Computed values

Q: What does hybrid DFT (HSE06) give for Al on Si's site next to B on C's site in 4H-SiC (P63mc) (in its lowest form at each charge) (remark: not checked against measurements)?
A: The lowest eigenvalue of the elastic dipole tensor in charge state 0 (positive for lattice expansion) is 2.7 eV, the intermediate eigenvalue of the elastic dipole tensor in charge state 0 (positive for lattice expansion) is 16.0 eV and the largest eigenvalue of the defect force-dipole tensor at charge 0 (positive when the defect expands the lattice) is 17.0 eV.

Task: estimate the DD-r²SCAN result for a lanthanum atom occupying a hafnium lattice site neighboring lithium in an interstitial position (La$_{Hf}$–Li$_{i}$) in m-HfO$_{2}$ (ground-state structure at each charge state q) (remark: not checked against measurements).
Answer: lowest eigenvalue of the elastic dipole tensor in charge state 0 (positive for lattice expansion) 19.0 eV, intermediate eigenvalue of the elastic dipole tensor in charge state 0 (positive for lattice expansion) 22.3 eV and largest eigenvalue of the defect force-dipole tensor at charge 0 (positive when the defect expands the lattice) 31.5 eV

Q: What does DD-r²SCAN give for Ca on Ga's site next to Si on Ga's site in wurtzite GaN (P63mc) (in its lowest form at each charge) (remark: not checked against measurements)?
A: The lowest principal value of the elastic dipole tensor for q = +1, E$_{F}$ = E$_{VBM}$ (positive = expansive) is 2.4 eV, the elastic dipole tensor, middle principal component, q = +1, E$_{F}$ at VBM, positive if the defect expands the lattice is 8.2 eV and the highest principal component of the elastic dipole tensor, P$_{max}$ (charge state +1, Fermi level at the valence band maximum, positive for expansion of the host) is 12.6 eV.